Formula	Functional	Remark	Binding energy (energy released on pairing) for neutral pair from neutral constituents [eV]
pair of substitutional C atoms on adjacent top and bottom S sites in freestanding monolayer 2H-WS$_{2}$	hybrid DFT (HSE06)	not checked against measurements	0.52
Nb on Mo's site beside O on Se's site in free-standing monolayer 2H-MoSe$_{2}$	hybrid DFT (HSE06)	not checked against measurements	0.38
C on N's site beside a vacancy of N in free-standing monolayer h-BN	r²SCAN+rVV10	not checked against measurements	2.21